C2N2VY3 (P6_3/mmc, No. 194) was studied in r2SCAN, where its net magnetization equals 0.00 μB/atom.
O6ScTi3 (C2, No. 5) was studied in r2SCAN+U, where its net magnetization equals 0.00 μB/atom.